Computed values

Ga4 Nb2 Ti1 (space group I4/mmm, No. 139) | r²SCAN | Fermi-level density of states: 0.22 per eV per atom
Lu1 Mg3 Rh4 (space group R-3m, No. 166) | r²SCAN | Fermi-level density of states: 0.46 per eV per atom
Mn1 Sb1 Te4 (space group C2/m, No. 12) | r2SCAN+rVV10 | Fermi-level density of states: 0.49 per eV per atom
Ba3 Ir2 Ni1 O9 (space group P6₃/mmc, No. 194) | r2SCAN+U | Fermi-level density of states: 0.43 per eV per atom
Ga3 Y5 (space group P6₃/mcm, No. 193) | r²SCAN | Fermi-level density of states: 0.89 per eV per atom
Ru1 Ti2 Zn1 (space group P4/mmm, No. 123) | r²SCAN | Fermi-level density of states: 0.34 per eV per atom
Ca2LaRu (space group Cmcm) | r2SCAN+rVV10 | Fermi-level density of states: 0.68 per eV per atom
As2 Mg2 Ni1 (space group P6₃/mmc, No. 194) | r²SCAN | Fermi-level density of states: 0.59 per eV per atom
AgAu6Zn2 (space group P-62m) | r²SCAN | Fermi-level density of states: 0.25 per eV per atom
Ge3 Mn1 Sr1 (space group P6₃/mmc, No. 194) | r²SCAN | Fermi-level density of states: 0.28 per eV per atom
Ca2Au9Sn (space group R-3m) | r²SCAN | Fermi-level density of states: 0.28 per eV per atom
N1 Ti3 Zn1 (space group Cmcm, No. 63) | r²SCAN | Fermi-level density of states: 0.66 per eV per atom
Hf12 N7 Ti1 (space group R-3, No. 148) | r²SCAN | Fermi-level density of states: 0.56 per eV per atom
Tl4Se2S (space group Cmcm) | r2SCAN+rVV10 | Fermi-level density of states: 0.045 per eV per atom
La3 P5 Zr1 (space group P6₃/mcm, No. 193) | r²SCAN | Fermi-level density of states: 0.24 per eV per atom
Rh3 Sn1 Zn2 (space group P-3m1, No. 164) | r²SCAN | Fermi-level density of states: 0.23 per eV per atom